Simulation summary

tetragonal LiBO₂ was studied in r2SCAN, where its density equals 2.90 g/cm³, its energy above competing phases equals -25 meV/atom and its cohesive energy equals 5.92 eV/atom. Experiment gives LiBO2 (phase not stated) a density of 2.18 g/cm³ (298 K, monoclinic).
Al₉Pd₂La₃ (Immm, #71) was studied in r2SCAN, where its density equals 5.07 g/cm³, its energy above competing phases equals 45 meV/atom, its cohesive energy equals 4.37 eV/atom and its states at Fermi level equals 0.33 per eV per atom.
Within r2SCAN, InAu₈Ag₂ (C2/m, #12) is found to have a density of 15.38 g/cm³, an energy above competing phases of 32 meV/atom, a cohesive energy of 3.29 eV/atom and a states at Fermi level of 0.27 per eV per atom.
Within r²SCAN+rVV10, VBaTeO₆ (P3̄1c, #163) is found to have a density of 5.17 g/cm³, an energy above competing phases of 59 meV/atom and a cohesive energy of 5.24 eV/atom.
Within r2SCAN, SrZr3N4 (R-3m) is found to have a density of 6.55 g/cm³, an energy above competing phases of 8 meV/atom, a cohesive energy of 6.51 eV/atom and a states at Fermi level of 0.21 per eV per atom.
Y4Ga4O11 (P1) was studied in r2SCAN, where its density equals 6.06 g/cm³, its energy above competing phases equals 144 meV/atom and its cohesive energy equals 5.96 eV/atom.
Within r²SCAN+rVV10, Bi₅Se₅S₂ (C2/m, #12) is found to have a density of 7.42 g/cm³, an energy above competing phases of 61 meV/atom, a cohesive energy of 3.05 eV/atom and a states at Fermi level of 0.28 per eV per atom.
CdY₄S₂ (Cmcm, #63) was studied in r2SCAN, where its density equals 5.04 g/cm³, its energy above competing phases equals 0 meV/atom, its cohesive energy equals 4.79 eV/atom and its states at Fermi level equals 0.69 per eV per atom.